{"compound": "wurtzite GaN", "space_group": "#186", "system": "chlorine hopping between interstitial positions, path: the lowest for long-range travel, charge +1", "method": "DFT-HSE06", "remark": "a rival form or path lies close; not checked against measurements", "migration volume (positive if pressure raises the barrier) [Å3]": 1.4, "slope of migration energy vs. tensile biaxial strain in the (001) plane [meV/%]": -200, "min. dE_m/dε over orientations (uniaxial stress ∥ [100], tensile ε > 0) [meV/%]": -112, "maximum strain derivative of the migration barrier over orientations, uniaxial stress along [100] (tensile strain positive) [meV/%]": 19}
{"compound": "diamond cubic Si", "space_group": "#227", "system": "nitrogen interstitial, in its lowest form at each charge", "method": "DFT-r2SCAN", "(+/0) charge transition level above the VBM [eV]": 0.22, "pressure coefficient of the (+1/0) transition level relative to the valence band maximum [meV/GPa]": -11, "pressure coefficient of the (+1/0) transition level relative to the conduction band, as depth below the CBM [meV/GPa]": -7, "experimental value": "Si (Fd-3m): defect level below the conduction band 0.142 eV (for N, donor, implanted at 625 C, possibly interstitial N)"}
{"compound": "a-InGaZnO4 (cooling rate 3 K/ps)", "system": "Zn atom (neighbours O at 1.85, 1.91 and 2.00 Å; nearest metal Ga at 2.87 Å; 1.99 Å from the defect) at an O vacancy (charge +1; the missing O was bonded to 2 In, 1 Ga and 1 Zn; nearest metals Ga at 1.6 Å, Zn at 2.0 Å, In at 2.1 Å, In at 2.5 Å and Zn at 3.3 Å)", "method": "LAK on r²SCAN geometries", "remark": "a learned potential made the glass; this form is never the stable one in HSE06", "atomic s spin population ρs in the PAW sphere [electrons]": 0.008, "p-orbital spin population in the atom's PAW sphere [electrons]": 0.034, "d spin density integrated over the atom's PAW sphere [electrons]": 0.020}
{"compound": "Al7BN8", "space_group": "Cm", "system": "Ti on B's site, an ordered alloy", "method": "DD-RSH-CAM", "shortest Ti–N bond length, q = +1 [angstrom]": 1.91, "off-centre displacement of the Ti atom at charge +1 [angstrom]": 0.12, "shortest Ti–N bond length, q = 0 [angstrom]": 1.99, "off-centre displacement of the Ti atom at charge 0 [angstrom]": 0.22, "shortest Ti–N bond length, q = -1 [angstrom]": 2.14, "off-centre displacement of the Ti atom at charge -1 [angstrom]": 0.25}
{"compound": "hydroxylated m-ZrO2(-111) with 4.5 bridging OH/nm²", "system": "tetrakis(dimethylamido)hafnium adsorbed on a full inhibitor layer of trimethoxy(propyl)silane (bound by Si(nPr)(OMe)3 + H* → SiC5H13O2* + CH4O; 2.3 per nm²), 1.33 nm² cell, gas at 10 Pa", "method": "transition-state theory on ωB97M-V//r²SCAN+rVV10", "remark": "not checked against measurements; with estimated vibrations", "log10 of the fractional coverage of physisorbed or chemisorbed intact molecules in equilibrium with the gas at 250 °C, not counting reactions": -8.9}
{"compound": "amorphous TiO2 surface with an OH density of 4.1 nm⁻²", "system": "reaction O-H* + MoCl5 → O-MoCl4* + HCl at a full inhibitor layer of acetylacetone (enol) (bound by Hacac + OH* → C5H7O2* + H2O; 2.0 per nm²), 1.46 nm² cell", "method": "r²SCAN+rVV10", "remark": "not checked against measurements; one patch of a glass that a learned potential made", "ΔETS (vs. separated reactants) [eV]": -0.40, "Ea from the adsorbed state [eV]": 0.49, "shift of the transition-state energy by the inhibitor, inhibited less uninhibited surface, each at its best site [eV]": 0.58, "ΔE, separated reactants → adsorbed products [eV]": -1.26, "ΔE_rxn (separated reactants → separated products) [eV]": -0.95}
{"compound": "clean Mo(110)", "system": "Hf atom (bonded to 4 Br, and to 4 Mo of the surface) of intact adsorbed HfBr4, coverage 0.89 per nm²", "method": "r²SCAN ΔSCF on r²SCAN+rVV10 geometries", "remark": "its lab check passed, but had no case like this; partly dissociated, with a bond stretched by over 18%; its calibration, in a metal, may not carry over; less sure for a transition metal in a compound", "Hf 4f7/2 core-level binding energy (CLBE, Fermi-level reference, aligned to one measured peak) [eV]": 15.21}
{"compound": "hydroxylated monoclinic HfO2(-111), with 2.3 terminal OH, 2.3 bridging OH and 2.3 H2O per nm²", "system": "surface Hf atom (bonded to 6 O; 2.1 Å below the surface's top heavy atom; one of 3 alike)", "method": "PBEsol ΔSCF on r²SCAN+rVV10 geometries", "remark": "its lab check passed, but had no case like this; its calibration, in a metal, may not carry over; less sure for a transition metal in a compound", "binding energy Eb of the hafnium 4f7/2 level with respect to the vacuum level on a scale anchored to one measured peak [eV]": 20.78}
{"compound": "α-cristobalite SiO2(101) with 4.9 single silanols per nm²", "system": "reaction O-Hf(C5H5)(NMe2)2* + NH3 → O-Hf(C5H5)(NH2)(NMe2)* + HNMe2 (co-reactant's ligand exchange; following O-H* + HfCp(NMe2)3 → O-Hf(C5H5)(NMe2)2* + HNMe2; the grafted Hf is bonded to one O of the surface), 1.63 nm² cell", "method": "rev-vdW-DF2//r²SCAN+rVV10", "remark": "not checked against measurements; other bonds change too", "ΔE_rxn from the separated reactants to the separated products [eV]": 0.06, "ΔE_rxn from the separated reactants to the adsorbed products, prior to desorption [eV]": -0.29, "product desorption energy [eV]": 0.35}
{"compound": "m-HfO2(001) on a-SiO2", "system": "O atom (bonded to 1 Si at 1.57 Å and 1 Hf at 1.94 Å with an angle of 162°; 2.8 Å from the defect's centre; 0.7 Å into the amorphous SiO2 from the interface) at an O vacancy (charge 0; 1.8 Å into the monoclinic HfO2 from the interface) in a stack", "method": "r²SCAN ΔSCF on HSE06 geometries", "remark": "atoms' shifts narrowly missed their lab check; one small model of the interface", "EB(O 1s, with defect) − EB(O 1s, same atom without defect) [eV]": -0.07}
{"compound": "gas-phase electron-impact dissociative ionization InH2(OH) + e⁻ → H⁺ + InH(OH) + 2e⁻", "method": "r²SCAN-D4//ωB97X-D3(BJ)", "remark": "not checked against measurements", "reaction threshold energy from thermochemistry at 0 K [eV]": 16.41}
{"compound": "gaseous Ir(PF3)3", "system": "name: tris(trifluorophosphine)iridium", "method": "ωB97X-D3(BJ)", "minimum center–ligand bond length r(Ir–P) [angstrom]": 2.149, "maximum Ir–P distance (central atom to ligand) [angstrom]": 2.205, "smallest phosphorus–iridium–phosphorus angle [degrees]": 97, "maximum P-Ir-P angle [degrees]": 147}
{"compound": "OSG (SiCOH) with two methyl groups per three Si atoms (modeled as Si27C18O45H54)", "system": "one HCl molecule, at one cell's lowest site, centred 2.73 Å from the nearest atom of the undisturbed glass, closest contact H to O 1.92 Å", "method": "r²SCAN+rVV10", "remark": "not checked against measurements; the glass is a bond-switching model", "ΔE_sol (free gas → dissolved state, negative if exothermic) [eV]": -0.54, "E_sol(with ZPE) − E_sol(without ZPE) [eV]": 0.05}
{"compound": "reaction Mo((CH3)3CN)2(N(CH3)2)(NH2)* → Mo((CH3)3CN)2(HN(CH3)2)(NH)* on Mo/N-terminated β-Mo2N(001)", "method": "RPBE//rev-vdW-DF2", "reaction barrier measured from the adsorbed reactant [eV]": 1.69}
{"compound": "NiSi (nickel silicide)", "space_group": "#62", "system": "cobalt diffusing by the vacancy mechanism, on Si's site, paired with a vacancy of Si, axes b < a < c", "method": "optB86b-vdW on r²SCAN geometries", "remark": "not checked against measurements; an upper bound; activation energies built on it missed their lab check", "diffusion barrier along [010] [eV]": 0.67, "upper-bound activation energy for migration in three dimensions [eV]": 1.49, "energy of the highest solute–vacancy exchange transition state above the lowest-energy solute–vacancy pair [eV]": 0.42}
{"compound": "gas-phase dissociative ionization e⁻ + Hhfac → CF3CCHC(O)CF3 + OH⁺ + 2 e⁻", "system": "parent molecule: hexafluoroacetylacetone (enol)", "method": "ωB97M-V//ωB97X-D3(BJ)", "reaction threshold energy from thermochemistry at 0 K [eV]": 18.21}
{"compound": "isolated B⁰–V⁰ atom pair", "system": "lowest electronic state found, relative to the separate atoms", "method": "scalar-relativistic Hartree-Fock", "remark": "not checked against measurements", "E_int at R = 0.1 Å [eV]": 8475.7, "E_int at R = 0.125 Å [eV]": 5954.8, "E_int at R = 0.15 Å [eV]": 4395.2, "E_int at R = 0.2 Å [eV]": 2595.3, "E_int at R = 0.25 Å [eV]": 1628.2, "E_int at R = 0.3 Å [eV]": 1071.6}
{"compound": "bare Rh(111)", "system": "C atom (bonded to H, 2 C and Zr; one of 5 alike) of intact adsorbed ZrCp(NMe2)3, coverage 1.01 per nm²", "method": "PBEsol ΔSCF on r²SCAN+rVV10 geometries", "remark": "its lab check passed, but had no case like this; the hole is probably overscreened in this small cell; a charge-transfer final state, so the main line may lie higher", "C 1s core-level binding energy (CLBE, Fermi-level reference, aligned to one measured peak) [eV]": 285.02}
{"compound": "AlN", "space_group": "P63mc", "system": "wurtzite structure, in compression along [2-1-10], other stresses relaxed", "method": "DFT-r2SCAN", "remark": "past the first instability in r2SCAN", "transverse strain perpendicular to the loading direction and to [0001] at 28% compressive strain [%]": 5.7, "transverse strain perpendicular to the loading direction and to [0001] at 29% compressive strain [%]": 6.0, "transverse strain perpendicular to the loading direction and to [0001] at 29.5% compressive strain [%]": 6.2, "transverse strain perpendicular to the loading direction and to [0001] at 30% compressive strain [%]": 6.7}
{"compound": "TiN(111) covered by 2/3 ML O + 1/3 ML OH, both on the N sites that continue the bulk lattice", "system": "O atom (in C4H8O; bonded to C, and to 3 Ti of the surface) of reacted butanal (turned into C4H9O2 (with OH from the slab, on Ti)), coverage 1.08 per nm²", "method": "RPBE ΔSCF on r²SCAN+rVV10 geometries", "remark": "not checked against measurements; an idealized termination; other products may be lower", "core-level O 1s binding-energy shift (relative to O bonded to C in gaseous butanal, after adding the adsorbate-free surface's work function) [eV]": -3.24}
{"compound": "CHCHCHCHCCHC + O → CHCCHCHCCHC + OH reaction with all species adsorbed on Ru(10-11)", "method": "harmonic transition-state theory on rev-vdW-DF2", "remark": "this method missed its lab check on barriers", "log10 of the forward rate coefficient in s⁻¹ per surface site at 200 °C, for unit coverages of the reactants": -0.2, "log10 of the forward rate coefficient in s⁻¹ per surface site at 300 °C, for unit coverages of the reactants": 2.2, "log10 of the forward rate coefficient in s⁻¹ per surface site at 400 °C, for unit coverages of the reactants": 3.8, "log10 of the site-normalized backward rate constant in s⁻¹ at unit coverages, 300 °C": 2.8}
{"compound": "amorphous Al2O3 with 7.2 OH per nm²", "system": "surface O atom (bonded to H and 2 Al; donating an H bond to O; 2.5 Å below the adsorbate-free surface's top heavy atom) beside intact adsorbed BH3, coverage 0.90 per nm²", "method": "r²SCAN ΔSCF on r²SCAN+rVV10 geometries", "remark": "its lab check passed, but had no case like this; one small patch, and a learned potential made the glass; the surface is metastable, as it has a lower form; a bond of the surface opens", "O 1s XPS peak position on a binding-energy scale zeroed at the adsorbate-free surface's vacuum level and calibrated with one measured line [eV]": 538.07, "ΔEB(O 1s) relative to the substrate line [eV]": 2.04, "initial-state component of the O 1s binding energy shift with respect to the substrate line [eV]": 1.44, "final-state contribution to the O 1s core-level shift relative to the substrate peak [eV]": 0.60}
{"compound": "gas-phase reaction Be(OEt)2 → Be(OEt) + OEt", "method": "ωB97M-V//PBE0-D3(BJ)", "remark": "not checked against measurements", "BDE_298 [kJ mol⁻¹]": 513.3, "ΔGr at 298 K and 1 bar [kJ mol⁻¹]": 460, "ΔGr at 500 K and 1 bar [kJ mol⁻¹]": 421, "ΔGr at 700 K and 1 bar [kJ mol⁻¹]": 381}
{"compound": "[MoOF4(H2O)]⁻ dissolved in water", "system": "octahedral, doublet", "method": "ωB97M-V/SMD//B3LYP-D4 with 12 explicit outer waters", "summed IAO partial charge of the outer waters [e]": -0.09}
{"compound": "a-Si3N4 with 4.3 NH2/nm² and 4.3 NH/nm²", "system": "reaction HexSH → C6H13S* + H* (by S-H scission, opening one of the surface's Si-N bonds; HexSH = hexanethiol), 1.16 nm² cell", "method": "rev-vdW-DF2//r²SCAN+rVV10", "remark": "not checked against measurements; its edge-sharing tetrahedra may be unusually reactive; one patch of a glass that a learned potential made; the slab has a lower form", "ΔE, separated reactants → adsorbed products [eV]": -0.81}
{"compound": "the gas-phase ion-pair formation e⁻ + CF3CF2CHF2 → n-C3F7⁺ + H⁻ + e⁻", "system": "parent molecule: 1,1,1,2,2,3,3-heptafluoropropane", "method": "B2GP-PLYP-D3(BJ)//ωB97X-D3(BJ)", "remark": "not checked against measurements", "reaction threshold energy from thermochemistry at 0 K [eV]": 12.93}
{"compound": "the aqueous cleavage of the Sn-O bond of Sn(OH)3-OIn(OH)2(H2O) (a cluster model of an oxide of In, Ga, Zn or Sn, such as IGZO or ITO) by HF2⁻", "system": "3 further explicit waters, etchant at 1 mol/L, a path on which the metal first binds the new group", "method": "LC-ωPBE-D3(BJ)/SMD//B3LYP-D4", "remark": "this method missed its lab check; includes the metal's uptake of water; the metal may hold too few waters; forms with a further bridge, which can be much lower, were left out", "ΔG(separated reactants → product complex) at 25 °C [kJ mol⁻¹]": -97.4}
{"compound": "clean W(110)", "system": "reaction Si2Cl6 → Si2Cl6* (between the inhibitors) at a full inhibitor layer of (dimethylamino)trimethylsilane (bound by SiMe3(NMe2) → SiC5H14N* + ½ H2; 2.0 per nm²), 1.48 nm² cell, gas at 10 Pa", "method": "transition-state theory on rev-vdW-DF2//r²SCAN+rVV10", "remark": "not checked against measurements; from a constrained structure, not a true saddle; other bonds change too; the inhibitors move aside, over an unknown barrier; the top may be a constrained point on the way into the layer; with estimated vibrations", "base-10 logarithm of the per-site net rate in s⁻¹ at 250 °C, assuming no competing reactions": -10.4, "base-10 logarithm of the per-site net rate in s⁻¹ at 400 °C, assuming no competing reactions": -8.3, "base-10 logarithm of the per-site net rate in s⁻¹ at 550 °C, assuming no competing reactions": -6.9}
{"compound": "the Sc vacancy on Al/Sc-terminated C15 Al2Sc(110)", "system": "ideal cut, lowest-energy termination", "method": "RPBE", "remark": "the same calculation in r2SCAN missed its lab check on pure metals' adatoms; this ideal face wouldn't be stable in equilibrium", "activation energy for migration along [-110] [eV]": 0.97, "effective diffusion barrier along [-110], formation energy plus migration barrier, stoichiometric crystal at 300 °C [eV]": 1.38}
{"compound": "Cu", "space_group": "Fm-3m", "system": "N-P pair (interstitial N and P on Cu's site), 108-site supercell, 3.34 Å apart, sharing 3 host neighbours, N beside 6 Cu", "method": "DFT-r2SCAN", "V_rel(pair) − ΣV_rel(isolated defects) [Å3]": 0.8, "largest displacement among the host lattice atoms [angstrom]": 0.14, "QTAIM atomic charge q(N) [e]": -1.22, "d_min(N-Cu) [angstrom]": 1.91, "QTAIM atomic charge q(P) [e]": -0.55, "d_min(P-Cu) [angstrom]": 2.40}
{"compound": "gas-phase dissociation CuCp → Cu + Cp", "method": "PBE0-D3(BJ)//ωB97X-D3(BJ)", "remark": "not checked against measurements", "BDE(0 K) [eV]": 2.14}
{"compound": "InGaZnO4 (R3m) with Ta on 6.25% of the Ga sites (7.7×10²⁰ cm⁻³)", "system": "crystal with Ga and Zn in separate layers, periodic array of neutral dopants, at the undoped r2SCAN lattice, no spin-orbit coupling", "method": "DFT-r2SCAN", "remark": "not checked against measurements", "EF relative to the CB edge (undoped host, equal number of excess electrons, jellium countercharge) [eV]": 1.423}